Formula, Method, Remark, "Radius of the largest interstitial hole, to the nearest nucleus [Å]"
Σ75 (7-51)[11-2] symmetric tilt grain boundary in rock-salt HfN, r2SCAN, -, 2.50
Ir-rich APB on (1 0 0) with R = 1/2[1 -1 1] in CsCl-type IrAl, r2SCAN, -, 1.79
the Σ59 (553)[1-10] symmetric tilt grain boundary in fluorite CoSi2, r2SCAN, may include another fault beside the boundary; a lower structure may exist; may depend on the cell's size, 2.47
Σ3 (22-1)_1/(001)_2 ATGB (rotation axis [1-10]) in diamond-cubic C, r2SCAN, a lower structure may exist, 1.90
[010] symmetric tilt grain boundary with (109) boundary plane in C11b MoSi2, r2SCAN, -, 2.10
(11-25) symmetric tilt boundary about the [1-100] axis in hexagonal close-packed Hf, r2SCAN, a lower structure may exist; may depend on the cell's size, 2.42
Σ9 (552)/(-1-12)[1-10] asymmetric tilt grain boundary in bcc W, r2SCAN, -, 2.17
asymmetric 21.8° grain boundary (1 -5 3)/(1 -17 5) (Σ21) in CsCl-type RhAl, r2SCAN, -, 2.15